First-principles data

Hg2Zn2STe3 (Cm), (010) surface, 10.8 Å film | hybrid DFT (HSE06) | ⟨dNN⟩ 2.535 Å | slab thickness d between the centres of the outermost atoms 9.508 Å | shortest interatomic distance 2.267 Å